Computed values

crystal; functional; remark; RI at 633 nm
amorphous Si0.311C0.689:H (39 at.% H, mass density 1.984 g cm⁻³); r2SCAN with HSE06's shift; "a learned potential made the glass; this method failed a lab check: refractive index"; 2.230
amorphous Zn62In38 oxide; r2SCAN with HSE06's shift; a learned potential made the glass; 2.156
amorphous In39Sn26Zn26Al9 oxide; r2SCAN with HSE06's shift; a learned potential made the glass; 2.061
amorphous ITZO (Zn:In:Sn = 75:17:8); r2SCAN with HSE06's shift; a learned potential made the glass; 2.124
amorphous Si2C3 (mass density 2.815 g cm⁻³); r2SCAN with HSE06's shift; "a learned potential made the glass; this method failed a lab check: refractive index"; 2.965
amorphous Sn51Zn35In14 oxide; r2SCAN with HSE06's shift; a learned potential made the glass; 2.087
amorphous Si0.682C0.165N0.153:H (15 at.% H, mass density 2.523 g cm⁻³); r2SCAN with HSE06's shift; "a learned potential made the glass; this method failed a lab check: refractive index"; 3.238
amorphous zinc tin gallium oxide (Sn/(Zn+Sn+Ga) = 0.2, Ga/(Zn+Sn+Ga) = 0.15); r2SCAN with HSE06's shift; a learned potential made the glass; 2.037
amorphous Sn56Si20Mg19Ga5 oxide; r2SCAN with HSE06's shift; a learned potential made the glass; 1.897
amorphous silicon lanthanum oxide (La/(Si+La) = 0.25); r2SCAN with HSE06's shift; a learned potential made the glass; 1.650
amorphous indium magnesium oxide (Mg/(In+Mg) = 0.25); r2SCAN with HSE06's shift; a learned potential made the glass; 2.064
amorphous Si–O (93 at.% Si and 7 at.% O, mass density 2.305 g cm⁻³); r2SCAN with HSE06's shift; "a learned potential made the glass; this method failed a lab check: refractive index"; 4.161